DFT results

optB88-vdW//r²SCAN+rVV10 predicts that the reaction RuO4 → RuO3* + O* at a full inhibitor layer of thiophene (bound by thiophene → C4H4S*; 2.5 per nm²) on bare Ru(0001) (1.57 nm² cell) (remark: not checked against measurements; other bonds change too) has a reaction energy (from the separated reactants to the adsorbed products) of -3.00 eV.
DFT (r2SCAN) predicts that a Zn atom (neighbours O at 1.93, 1.99 and 2.00 Å; H at 1.66 Å; nearest metal Zn at 2.58 Å; 1.66 Å from the defect) at an O vacancy holding one H (charge -1; as H on metal; the missing O was bonded to 1 In, 1 Ga and 1 Zn; nearest metals In at 1.7 Å, Ga at 1.8 Å, Zn at 2.1 Å, Zn at 2.8 Å and Ga at 3.1 Å) in non-crystalline InGaZnO₄ formed by cooling at 3 kelvin per picosecond (remark: such values missed their lab check; a learned potential made the glass; metals trap two of the electrons, and in HSE06 such forms are almost never as stable as charge +1) has a quadrupole coupling C_Q of ⁶⁷Zn of 14.7 MHz and a field-gradient asymmetry η of 0.48.
r²SCAN+rVV10 predicts that one Rh adatom on free-standing monolayer 1H-MoS₂ with one Mo replaced by Re (adatom at its adsorption site, supercell with 81 sheet atoms) has a highest filled level relative to the vacuum (on the atom's side) of -5.61 eV and a lowest empty level relative to the vacuum (on the atom's side) of -4.30 eV.
B2GP-PLYP-D3(BJ)//ωB97X-D3(BJ) gives gaseous GaMe2(OMe) (name: methoxodimethylgallium) (remark: not checked against measurements; the ion is at best metastable) an adiabatic electron affinity of -0.04 eV and an anion vertical detachment energy of 0.88 eV.
optB88-vdW//r²SCAN+rVV10 predicts that WF6 adsorbed on a full inhibitor layer of acetic acid (bound by AcOH + OH* → C2H3O2* + H2O; 3.4 per nm²) on a-SiO₂ with an OH site density of 4.1 sites/nm² (surface cell area 1.45 nm²) (remark: not checked against measurements; one patch of a glass that a learned potential made; the slab has a lower form) has a molecular adsorption energy (negative if bound) of -0.51 eV.
r²SCAN+rVV10 predicts that the short-circuited Al/KNbO₃/Al heterostructure (tetragonal P4mm film, all layers (001)-oriented) (17 cation planes thick, ending in NbO2, fcc Al strained to fit the film, abrupt single-domain model) (remark: the same calculation in HSE06 missed its lab check; sensitive to the k-mesh; carriers spilled into the film in r2SCAN+rVV10, so barriers and fields reflect a pinned band edge, not the interface) has an electron barrier (interface that the polarization points away from) of -0.35 eV, an electron barrier (interface that the polarization points toward) of -0.34 eV, a hole barrier (interface that the polarization points away from) of 2.33 eV and a hole barrier (interface that the polarization points toward) of 2.31 eV.
rev-vdW-DF2 predicts that NH₂NH* dissociation to NH₂N* + H* at the (110) surface of molybdenum (remark: not checked against measurements) has a reaction energy (each species adsorbed separately) of -0.66 eV.
DFT (r2SCAN) gives Nᵢ in pentatungsten trisilicide (space group I4/mcm, tetragonal) (remark: not checked against measurements) a formation energy relative to that of N's most stable site (extreme W-rich limit, where a native defect costs no energy) of 0.66 eV, a formation energy relative to that of N's most stable site (extreme Si-rich limit, where a native defect costs no energy) of 0.78 eV and a formation energy relative to that of N's most stable site (chemical potentials midway between their two extremes) of 0.42 eV.